{"compound": "AuIn8", "space_group": "I4/mmm", "method": "AM05", "DOS near E_F (about ±0.2 eV) [states/eV per atom]": 0.434}
{"compound": "La2Sn2Ge", "space_group": "Cmcm", "method": "BLYP", "DOS near E_F (about ±0.2 eV) [states/eV per atom]": 0.730}
{"compound": "Hf5Mn4Cu", "space_group": "P4/mmm", "method": "vdW-DF-cx", "DOS near E_F (about ±0.2 eV) [states/eV per atom]": 1.094, "spin polarization around the Fermi energy [%]": -37.75, "largest atomic spin magnetic moment [μB]": 1.894}
{"compound": "Nb5Mo", "space_group": "P4/mmm", "system": "+3.6% shear strain between [001] and [110]", "method": "r2SCAN", "DOS near E_F (about ±0.2 eV) [states/eV per atom]": 1.138, "strain energy E_s [meV/atom]": 1.314, "τ_shear [GPa]": 0.848}
{"compound": "MoRh4Cu", "space_group": "I422", "method": "WC", "DOS near E_F (about ±0.2 eV) [states/eV per atom]": 1.180}
{"compound": "Mo2Ru3", "space_group": "P3m1", "method": "PBEsol", "DOS near E_F (about ±0.2 eV) [states/eV per atom]": 0.905}
{"compound": "TaRhAl5", "space_group": "P4/mmm", "system": "on the lattice of ZrRhAl5", "method": "HSEsol", "DOS near E_F (about ±0.2 eV) [states/eV per atom]": 0.340}
{"compound": "Sn2NbSe3Te3", "space_group": "P3m1", "method": "HSE06", "DOS near E_F (about ±0.2 eV) [states/eV per atom]": 0.347}
{"compound": "TiCr2S6", "space_group": "C2/m", "system": "-0.75% uniaxial strain along [010]", "method": "LDA", "remark": "doubtful: the run may have ended in a false, metastable or unconverged electronic or spin state", "DOS near E_F (about ±0.2 eV) [states/eV per atom]": 1.365, "largest atomic spin magnetic moment [μB]": 0.000}
{"compound": "FeCoPb", "space_group": "P63/mmc", "method": "TM", "DOS near E_F (about ±0.2 eV) [states/eV per atom]": 0.936, "spin polarization around the Fermi energy [%]": -61.82, "largest atomic spin magnetic moment [μB]": 2.830}
{"compound": "Mg2CoSn", "space_group": "P63/mmc", "system": "+0.5% biaxial strain in the (0001) plane", "method": "HSE06", "DOS near E_F (about ±0.2 eV) [states/eV per atom]": 0.345}
{"compound": "RbNaLiNiO2", "space_group": "I-4m2", "system": "on the lattice of KNaLiNiO2", "method": "PBEsol", "DOS near E_F (about ±0.2 eV) [states/eV per atom]": 0.753, "spin polarization around the Fermi energy [%]": -100, "largest atomic spin magnetic moment [μB]": 0.732}